At the HSE06 level, Rb₂VCl₃F (space group Immm) (+2.4% uniaxial deformation along [001]) (remark: not the ground state) shows an average volume per atom of 26.2 A^3/atom.

At the PBEsol level, CN (space group Pnnm) (biaxially strained by +0.5% in the (010) plane) shows an average volume per atom of 6.2 A^3/atom.

According to r2SCAN, Al2PAs (space group R3m) has an average volume per atom of 21.6 A^3/atom.

According to HSE06, HgSnSe₂ (space group P4/mmm) has an elastic constant C13 of 35.41 GPa, an elastic constant C33 of 112.5 GPa, an elastic constant C44 of 17.53 GPa, a Poisson's ratio from the Hill-averaged bulk and shear moduli of 0.324, a longitudinal sound velocity v_l (polycrystalline) of 3.395 km/s and a v_t (polycrystal) of 1.733 km/s.